First-principles data

At the r2SCAN+rVV10 level, LaOI (No. 129) shows a G-modulus of 23.3 GPa, a Young's modulus of elasticity of 56.5 GPa, a Poisson ratio (ν) of 0.21, a calculated density of 5.94 g/cm^3, a bulk modulus (K) of 23.9 GPa and a universal elastic anisotropy index of 2.8. According to DFT (r2SCAN), In₂AgMg₄ (No. 65) has a G-modulus of 24.2 GPa, a Young's modulus of elasticity of 62.0 GPa, a Poisson ratio (ν) of 0.28, a calculated density of 4.57 g/cm^3, a bulk modulus (K) of 45.8 GPa and a universal elastic anisotropy index of 0.49. At the DFT (r2SCAN) level, Zn₃CaBa (No. 63) shows a G-modulus of 8.4 GPa, a Young's modulus of elasticity of 23.2 GPa, a Poisson ratio (ν) of 0.38, a calculated density of 4.50 g/cm^3, a bulk modulus (K) of 30.9 GPa and a universal elastic anisotropy index of 0.73. According to DFT (r2SCAN), ordered Sc₇Zr₀.₅Ti₀.₅ (No. 38) has a G-modulus of 38.5 GPa, a Young's modulus of elasticity of 95.1 GPa, a Poisson ratio (ν) of 0.24, a calculated density of 3.28 g/cm^3, a bulk modulus (K) of 59.9 GPa and a universal elastic anisotropy index of 0.07.